First-principles data

crystal, case, functional, remark, mean initial-state chemical shift in O 1s binding energy with respect to the same sites in the defect-free host [eV]
amorphous InGaZnO4 of low density (4.75 g/cm³), "9 O atoms (those within 4 Å of the defect) at an O vacancy (charge 0; the missing O was bonded to 1 In and 2 Ga; nearest metals In at 1.6 Å, Ga at 1.6 Å, Ga at 2.5 Å, Ga at 3.3 Å and Ga at 3.6 Å)", DFT-r2SCAN, not checked against measurements; a learned potential made the glass; includes a lasting rearrangement of the glass, -0.38